| formula | space group | case | functional | remark | result |
|---|---|---|---|---|---|
| Al<sub>2</sub>BaSi<sub>2</sub>O<sub>8</sub> | P-3, #147 | (10-10) surface plane, terminated by a half-occupied layer of BaO<sub>2</sub> over AlSiO | r2SCAN | - | occupied surface-state energy referenced to the valence band top 2.80 eV; energy separation of unfilled surface states below the conduction-band bottom 0.52 eV; direction-averaged surface stress (tensile positive) 0.7 N/m |
| RhLa<sub>3</sub>O<sub>6</sub> | R-3, #148 | (14-50) surface plane, terminated by LaO<sub>2</sub> over LaRhO<sub>2</sub> | r2SCAN | - | occupied surface-state energy referenced to the valence band top 0.10 eV; energy separation of unfilled surface states below the conduction-band bottom 1.37 eV; direction-averaged surface stress (tensile positive) 0.6 N/m |
| Bi3AuO6 | P2/m | (10-1) surface, ending in half a plane of Bi over 2 O | r2SCAN | - | occupied surface-state energy referenced to the valence band top 0.10 eV; direction-averaged surface stress (tensile positive) 0.2 N/m |
| MgNaAs | P4/nmm, #129 | (100) surface plane, terminated by a half-occupied layer of MgNaAs over MgNaAs | r2SCAN | - | occupied surface-state energy referenced to the valence band top 0.54 eV; energy separation of unfilled surface states below the conduction-band bottom 0.18 eV; direction-averaged surface stress (tensile positive) -0.1 N/m |
| NdPO<sub>4</sub> | P6<sub>2</sub>22, #180 | (11-20) surface plane, terminated by a half-occupied layer of O over a half-occupied layer of O, a half-occupied layer of Nd<sub>2</sub>P<sub>2</sub>, a half-occupied layer of O, 2 O, a half-occupied layer of O and NdP | r2SCAN | 4f levels left out | occupied surface-state energy referenced to the valence band top 0.51 eV; direction-averaged surface stress (tensile positive) 1.4 N/m |
| Ge8Se7S | P-1 | (1-12) surface, ending in 4 Se over Se3S | r2SCAN+rVV10 | - | occupied surface-state energy referenced to the valence band top 0.11 eV; direction-averaged surface stress (tensile positive) 0.2 N/m |
| Ca2V2O7(O2) | C2/c | (11-1) surface, ending in Ca over 2 O | r2SCAN | - | occupied surface-state energy referenced to the valence band top 0.19 eV; energy separation of unfilled surface states below the conduction-band bottom 0.24 eV; direction-averaged surface stress (tensile positive) 0.3 N/m |
| double perovskite TiMgLa<sub>2</sub>O<sub>6</sub> | - | (010) surface plane, terminated by 2 O over La | r2SCAN | - | occupied surface-state energy referenced to the valence band top 0.45 eV; direction-averaged surface stress (tensile positive) 0.9 N/m |
| BaMoO4 | C2/m | (001) surface, ending in BaO2 (out of BaO3) over 2 O and, on the other side, ending in O (out of BaO3) over O | r2SCAN | - | occupied surface-state energy referenced to the valence band top 0.24 eV; directionally averaged mean tensile surface stress f 0.9 N/m |
| chalcopyrite MgGeAs<sub>2</sub> | - | (001) surface plane, terminated by a half-occupied layer of As over MgGe | r2SCAN | - | occupied surface-state energy referenced to the valence band top 0.13 eV; energy separation of unfilled surface states below the conduction-band bottom 0.33 eV; direction-averaged surface stress (tensile positive) 1.0 N/m |
| Sr<sub>2</sub>Si<sub>5</sub>N<sub>8</sub> | Pmn2<sub>1</sub>, #31 | (010) surface plane, terminated by Si over 2 N | r2SCAN | - | occupied surface-state energy referenced to the valence band top 0.36 eV; energy separation of unfilled surface states below the conduction-band bottom 1.90 eV; direction-averaged surface stress (tensile positive) 2.3 N/m |
| Cs3NpO4(OH)2·3H2O | C2/c | (11-1) surface, ending in 2 H over O (out of CsO2), H, 2 Cs, CsO (out of CsO2), O, OH, O3H, H, H and H | r2SCAN | - | occupied surface-state energy referenced to the valence band top 0.10 eV; direction-averaged surface stress (tensile positive) 0.3 N/m |
| KVO<sub>2</sub>(SO<sub>4</sub>)·3H<sub>2</sub>O | P2<sub>1</sub>, #4 | (001) surface plane, terminated by OH over O | r2SCAN | - | occupied surface-state energy referenced to the valence band top 0.35 eV; direction-averaged surface stress (tensile positive) 0.4 N/m |
| TiLaSbO<sub>6</sub> | P-31c, #163 | (10-10) surface plane, terminated by a half-occupied layer of La<sub>2</sub>O<sub>4</sub> over TiSb | r2SCAN | - | occupied surface-state energy referenced to the valence band top 0.38 eV; direction-averaged surface stress (tensile positive) -0.4 N/m |
| Ba3BPS7 | Pnma | (001) surface, ending in 2 S over P | r2SCAN+rVV10 | - | occupied surface-state energy referenced to the valence band top 0.13 eV; direction-averaged surface stress (tensile positive) 0.1 N/m |
| Cu<sub>2</sub>SrO<sub>3</sub> | Cmmm, #65 | (110) surface plane, terminated by a half-occupied layer of Sr over O | r2SCAN | - | occupied surface-state energy referenced to the valence band top 0.12 eV; energy separation of unfilled surface states below the conduction-band bottom 0.27 eV; direction-averaged surface stress (tensile positive) 0.6 N/m |
| C<sub>4</sub>H<sub>6</sub>O<sub>7</sub>Sr | P2<sub>1</sub>, #4 | (100) surface plane, terminated by O over a half-occupied layer of H and H | r2SCAN+rVV10 | - | occupied surface-state energy referenced to the valence band top 0.29 eV; direction-averaged surface stress (tensile positive) 0.1 N/m |
| BaSe | Pm-3m, #221 | (110) surface plane, terminated by BaSe over BaSe | r2SCAN+rVV10 | - | occupied surface-state energy referenced to the valence band top 0.43 eV; direction-averaged surface stress (tensile positive) 0.9 N/m |
| AgLa<sub>3</sub>SiS<sub>7</sub> | P6<sub>3</sub>, #173 | (10-10) surface plane, terminated by S over S and La | r2SCAN | - | occupied surface-state energy referenced to the valence band top 0.28 eV; direction-averaged surface stress (tensile positive) 0.4 N/m |
| LaSr<sub>3</sub>P<sub>3</sub> | P2<sub>1</sub>3, #198 | (210) surface plane, terminated by 2 Sr over P | r2SCAN+rVV10 | - | occupied surface-state energy referenced to the valence band top 0.27 eV; energy separation of unfilled surface states below the conduction-band bottom 0.57 eV; direction-averaged surface stress (tensile positive) 0.2 N/m |
| Fe<sub>4</sub>BaO<sub>7</sub> | P6<sub>3</sub>/m, #176 | (10-11) surface plane, terminated by a half-occupied layer of O over Ba (out of BaO<sub>2</sub>), 2 O (out of BaO<sub>2</sub>), Fe, Fe, O, a half-occupied layer of O and Fe | r2SCAN+U | - | occupied surface-state energy referenced to the valence band top 0.45 eV; energy separation of unfilled surface states below the conduction-band bottom 0.50 eV; direction-averaged surface stress (tensile positive) 0.3 N/m |
| alpha-NaNH<sub>2</sub> | Fddd, #70 | (001) surface plane, terminated by Na over 2 H | r2SCAN | - | occupied surface-state energy referenced to the valence band top 0.55 eV; direction-averaged surface stress (tensile positive) -0.1 N/m |
| Al<sub>2</sub>GeO<sub>5</sub> | Pnnm, #58 | (101) surface plane, terminated by O over O and AlGe | r2SCAN | - | occupied surface-state energy referenced to the valence band top 0.22 eV; energy separation of unfilled surface states below the conduction-band bottom 0.11 eV; direction-averaged surface stress (tensile positive) 0.4 N/m |
| Li3NbO4 | I-43m | (310) surface, ending in LiO (out of Li3NbO4) over half a plane of Li4O4, Li2NbO3 (out of Li3NbO4) and Li2NbO3 | r2SCAN | - | occupied surface-state energy referenced to the valence band top 0.18 eV; direction-averaged surface stress (tensile positive) 0.8 N/m |